Simulation summary

* tetragonal Co2ZnAl3 (P4/mmm), (110) face, 6.1 Å thick: HSE06 calculated VBM–CBM gap 0.00 eV
* orthorhombic Ti3Pt2PdZn2Al (Amm2), point defect Mn_Ti (site 1 of 2), 11.1% Mn doping: r²SCAN (remark: doubtful: the cells may be in different spin or electronic states, so their differences needn't come from the stated change) electronic density of states near the Fermi level (within about 0.4 eV) 0.508 states/eV per atom
* orthorhombic Ag2In4AsPTe4 (C222): PBEsol (remark: doubtful: it relaxed to a cell whose proportions differ from the given one's by over 8%) volume 30.8 Å^3/atom
* rhombohedral Cu2SnCl6 (R3): r²SCAN+rVV10 calculated largest energy gap near the Fermi level 2.285 eV, calculated energy gap between occupied and unoccupied states 1.002 eV
* tetragonal Co2ZrSi2 (I4/mmm), point defect Ag_Zr, substituted fraction x = 1/5: r²SCAN length of lattice vector a 3.727 Å, c lattice constant 9.595 Å, mean dopant–neighbour distance over the 16 closest atoms 2.964 Å, relative change in volume per atom 0.370 %
* tetragonal FrAlGe (P4/nmm), (101) face, 7.9 Å thick: HSE06 calculated VBM–CBM gap 0.00 eV
* MgCd2SSe2 (Imm2), As substituting for Se, 1 in 10: PBEsol ΔE_sub 2.36 eV
* cubic BaSrCaRuO6 (F-43m): HSE06 (remark: not the ground state) calculated VBM–CBM gap 0.00 eV